RhY2Si3 [P63/mmc], substitutional Ta impurity at the Y site (Ta_Y) (next to 12 Si), site fraction 1/8 by r²SCAN => D(E) averaged from about 0.4 eV below to about 0.4 eV above E_F 0.289 states/eV per atom
enargite-type Cu3SbS4, substitutional I impurity at the S site (I_S) (site 3 of 3), site fraction 1/16 by HISS => D(E) averaged from about 0.4 eV below to about 0.4 eV above E_F 0.123 states/eV per atom
Cu6ScSi2 [P4/mmm] by r²SCAN => D(E) averaged from about 0.4 eV below to about 0.4 eV above E_F 0.331 states/eV per atom
SnIn3Au10Co2 [Cm] by HISS => D(E) averaged from about 0.4 eV below to about 0.4 eV above E_F 0.243 states/eV per atom, spin polarization near the Fermi level -0.88 %, largest local magnetic moment (spin contribution) 1.980 μB
In3Ni [P42/mnm] by HSE06 => D(E) averaged from about 0.4 eV below to about 0.4 eV above E_F 0.379 states/eV per atom
Ag5Cu4 [R3], Cd substituting for Ag (site 1 of 3), 1 in 20 by r²SCAN => D(E) averaged from about 0.4 eV below to about 0.4 eV above E_F 0.269 states/eV per atom
Al2W3Ti3 [R32] by r²SCAN => D(E) averaged from about 0.4 eV below to about 0.4 eV above E_F 0.968 states/eV per atom
PdMoTiZr [F-43m], neutral Ti vacancy (V_Ti), supercell of 32 atoms by r²SCAN => D(E) averaged from about 0.4 eV below to about 0.4 eV above E_F 0.662 states/eV per atom